{"compound": "Al₂MgTe₆Zn₂", "space_group": "C2, no. 5", "method": "r2SCAN+rVV10", "net magnetic moment [μB/atom]": 0.00}
{"compound": "Ga4SnSb2Se", "space_group": "I-42m", "method": "r2SCAN+rVV10", "net magnetic moment [μB/atom]": 0.00}
{"compound": "Br₂₀Cs₂MgPr₆", "space_group": "Fm3̄m, no. 225", "method": "r2SCAN+rVV10", "remark": "4f moments left out", "net magnetic moment [μB/atom]": 0.00}
{"compound": "Bi₄S₁₂Si₃", "space_group": "I4̄3d, no. 220", "method": "DFT (r2SCAN)", "net magnetic moment [μB/atom]": 0.00}
{"compound": "AlFeN₂", "space_group": "P3m1, no. 156", "method": "DFT (r2SCAN)", "net magnetic moment [μB/atom]": 0.00}
{"compound": "antifluorite dilithium telluride", "space_group": "Fm3̄m, no. 225", "method": "optB86b-vdW", "net magnetic moment [μB/atom]": 0.00}
{"compound": "Tl3YF6", "space_group": "P21/c", "method": "DFT (r2SCAN)", "net magnetic moment [μB/atom]": 0.00}
{"compound": "BiO₃₆Ta₁₁Y₄", "space_group": "P1̄, no. 2", "method": "r2SCANh", "net magnetic moment [μB/atom]": 0.00}
{"compound": "yttrium barium cuprate", "space_group": "Pmmm, no. 47", "method": "DFT (r2SCAN)", "net magnetic moment [μB/atom]": 0.00}
{"compound": "MoO₇SnTi", "space_group": "P2₁/m, no. 11", "method": "r2SCAN+rVV10", "net magnetic moment [μB/atom]": 0.00}
{"compound": "ordered LaW₀.₅Mo₀.₅N₃", "space_group": "Pc, no. 7", "method": "DFT (r2SCAN)", "net magnetic moment [μB/atom]": 0.00}
{"compound": "TiMoN2", "space_group": "Pmmn", "method": "DFT (r2SCAN)", "net magnetic moment [μB/atom]": 0.00}
{"compound": "AlBaLiMg₂N₄Sr", "space_group": "P2₁/m, no. 11", "method": "DFT (r2SCAN)", "net magnetic moment [μB/atom]": 0.00}
{"compound": "CuO₂Y", "space_group": "C2/m, no. 12", "method": "r2SCAN+U", "net magnetic moment [μB/atom]": 0.00}
{"compound": "CsMgTbTe₃", "space_group": "Cmcm, no. 63", "method": "r2SCAN+rVV10", "remark": "4f moments left out", "net magnetic moment [μB/atom]": 0.00}
{"compound": "SrZr4N6", "space_group": "P2/m", "method": "DFT (r2SCAN)", "net magnetic moment [μB/atom]": 0.00}
{"compound": "C₆Ta₂Y₂Zr₃", "space_group": "R3̄m, no. 166", "method": "DFT (r2SCAN)", "net magnetic moment [μB/atom]": 0.00}
{"compound": "PbTe₂₇Zn₂₆", "space_group": "F4̄3m, no. 216", "method": "r2SCAN+rVV10", "net magnetic moment [μB/atom]": 0.00}
{"compound": "TiSi2O6", "space_group": "C2/c", "method": "hybrid DFT (HSE06)", "net magnetic moment [μB/atom]": 0.00}
{"compound": "Nb6AlBi", "space_group": "Pmma", "method": "DFT (r2SCAN)", "net magnetic moment [μB/atom]": 0.00}
{"compound": "Bi₃FO₄", "space_group": "I23, no. 197", "method": "DFT (r2SCAN)", "net magnetic moment [μB/atom]": 0.00}
{"compound": "FeLi₂O₃", "space_group": "C2/m, no. 12", "method": "r2SCAN+U", "net magnetic moment [μB/atom]": 0.00}
{"compound": "zinc hexathiohypodiphosphate", "space_group": "C2/m, no. 12", "method": "hybrid DFT (HSE06)", "net magnetic moment [μB/atom]": 0.00}
{"compound": "Hg5TeS4", "space_group": "I-4", "method": "r2SCAN+rVV10", "net magnetic moment [μB/atom]": 0.00}
{"compound": "β-sodium metagallate", "method": "r2SCAN+rVV10", "net magnetic moment [μB/atom]": 0.00}
{"compound": "Ti3V3Ni16Si7", "space_group": "Fmm2", "method": "DFT (r2SCAN)", "net magnetic moment [μB/atom]": 0.06}
{"compound": "La₂O₄SiTe", "space_group": "Pbcm, no. 57", "method": "DFT (r2SCAN)", "net magnetic moment [μB/atom]": 0.00}
{"compound": "Na3TaO4", "space_group": "Pmn21", "method": "DFT (r2SCAN)", "net magnetic moment [μB/atom]": 0.00}
{"compound": "AgHfRbS₂Se", "space_group": "P2₁/m, no. 11", "method": "DFT (r2SCAN)", "net magnetic moment [μB/atom]": 0.00}
{"compound": "O₅PbSi₂", "space_group": "Pnma, no. 62", "method": "DFT (r2SCAN)", "net magnetic moment [μB/atom]": 0.00}
{"compound": "NaAlGeO4", "space_group": "I-4", "method": "DFT (r2SCAN)", "net magnetic moment [μB/atom]": 0.00}
{"compound": "MgN₈NiW₄", "space_group": "P2/m, no. 10", "method": "DFT (r2SCAN)", "net magnetic moment [μB/atom]": 0.00}